compound & space group & system & functional & result \\
\hline
ZrSi₃C₄ & P3m1 & - & GFN1-xTB (tight binding) & volume 12.7 Å³/atom \\
NbW₆ & C2/m & - & PET-OMAD-S (machine-learned potential) & volume 15.9 Å³/atom \\
zirconium germanate & I-4m2 & +3% (110) biaxial strain, out-of-plane dimension fixed & r2SCAN & theoretical band gap 3.17 eV \\
In₃Ga₂N₅ & R-3m & - & PBE & density 7.838 g/cm³; mean distance to the nearest neighbour 2.256 Å; lattice constant a 3.210 Å; lattice constant c 39.46 Å; mean distance from the In site to its 6 nearest neighbours 2.320 Å \\